DFT results

Within HSE06, a chlorine-on-oxygen substitution (Cl$_{\mathrm{O}}$) in polar orthorhombic ZrO$_{2}$ (4a position with (x, y, z) = (0.13, 0.43, 0.36)) (remark: further charges may be stable) is found to have a PL FWHM (300 K, hole capture, initial charge 0) of 0.58 eV.
Within HSE06, Ti on Hf's site next to a vacancy of Si in HfSiO4 (space group I41/amd) (remark: Ti_Hf–v_Si(-4) may not be converged; Ti_Hf–v_Si can rearrange into a lower defect; v_Si(-4) may not be converged; v_Si can rearrange into a lower defect) is found to have an association energy for Ti$_{\mathrm{Hf}}^{0}$ + Vac$_{\mathrm{Si}}^{4-}$ → (Ti$_{\mathrm{Hf}}$–Vac$_{\mathrm{Si}}$)$^{4-}$ (> 0 is attractive) of 1.19 eV.